WSeTe in P63mc, +2% uniaxial strain along [11-20] by LDA (remark: doubtful) → effective mass of electrons 0.44 m₀
InGaAlAs3 in Cm, no. 8, +1% uniaxial strain along [001] by r²SCAN → effective mass of electrons 0.07 m₀